First-principles data

Task: estimate the HSE06 result for the (001) surface of Cu(NH3)2Br [C2/c] (ending in H over half a plane of Cu and NH, from the bulk band edges).
Answer: E_vac − E_CBM 0.98 eV

Task: estimate the HSE06 result for a (110)-oriented surface of monoclinic SnB2S4 [P2_1/c] (SnB-terminated, with SnS beneath, from the bulk band edges).
Answer: E_vac − E_CBM 3.19 eV

Q: What does r2SCAN give for a (001)-oriented surface of monoclinic Cu2MgV2O8 (copper magnesium vanadium oxide) [P2_1/c] (O-terminated, with Mg beneath, from the bulk band edges)?
A: The E_vac − E_CBM is 5.32 eV.

Task: estimate the HSE06 result for a (102)-oriented surface of triclinic ZnTaO3 (zinc tantalum oxide) [P-1] (O-terminated, with O and Zn beneath, from the bulk band edges).
Answer: E_vac − E_CBM 3.45 eV

Task: estimate the HSE06 result for a (10-13)-oriented surface of trigonal BiSiTe3 [P-31m] (Te-terminated, with Te, a half-occupied layer of Si2Te2, Bi, Te and Te beneath, from the bulk band edges).
Answer: E_vac − E_CBM 4.01 eV

Q: What does HSE06 give for a (110)-oriented surface of Sr2MnSi2O7 melilite (SiO-terminated, with 2 O beneath, from the bulk band edges)?
A: The E_vac − E_CBM is 1.29 eV.

Task: estimate the r2SCAN result for a (10-10)-oriented surface of hexagonal La2Si3O9 [P6_3/m] (terminated by 2 O, with 2 O and 2 La beneath, from the bulk band edges).
Answer: E_vac − E_CBM 1.95 eV

Q: What does r²SCAN+U give for a (10-10)-oriented surface of trigonal BaMn2F6 (barium manganese fluoride) [P-31m] (terminated by a half-occupied layer of BaF2, with Mn beneath, from the bulk band edges)?
A: The E_vac − E_CBM is 2.14 eV.